Calculated properties

PBEsol gives the 7-atomic-layer N-terminated rock-salt TaN(111) interlayer between two C11b-type MoSi₂(110) slabs (listed from the bottom up, matched at 3:7:3 surface cells, strained by up to 3.3%, each crystal's close-packed rows turned from the last one's by 19° then 19°) (remark: the same calculation in r2SCAN missed its lab check; an idealized interface; a layer is distorted or partly rebuilt; this functional has a lower form; counted to the lower form of the bare face) a Wad of the TaN on the lower MoSi₂ of 1.43 J m⁻² and a Wa, TaN/overlying MoSi₂ interface of 1.32 J m⁻².
PBEsol predicts that the L12 Al3Sc(111) / 7 atomic planes of N-terminated rock-salt TaN(111) / L12 Al3Sc(111) junction (listed from the bottom up, matched at 4:13:4 surface cells, strained by up to 2.1%, each crystal's close-packed rows turned from the last one's by 14° then 14°, the two leads aligned) (remark: the same calculation in r2SCAN missed its lab check; an idealized interface) has a Wad of the TaN on the lower Al₃Sc of 2.01 J m⁻².